Calculated properties

| formula | space group | case | method | remark | result |
|---|---|---|---|---|---|
| WCu | P4/mmm, No. 123 | ε_biax = -3% in the (001) plane | PET-OMAD-S (machine-learned potential) | - | energy difference ΔE with respect to the unstrained lattice 27.86 meV per atom; avg. in-plane stress (+ = tension) -11.61 GPa |
| Li2Sn2O5 | Ccc2, No. 37 | - | DFT-r2SCAN | - | calculated energy gap 2.43 eV |
| Y3Au3Sb4 | I-43d, No. 220 | +2.4% equibiaxial strain in (001), other strain components zero | DFT-r2SCAN | - | hole effective mass m_h* harmonically averaged over directions 0.816 m_e; energy difference ΔE with respect to the unstrained lattice 16.21 meV per atom; avg. in-plane stress (+ = tension) 4.222 GPa |
| BiSbTe3 | - | sheet, +1.5% biaxial strain in its plane | HSE06@PBE | doubtful | valence band maximum below the vacuum level 5.34 eV |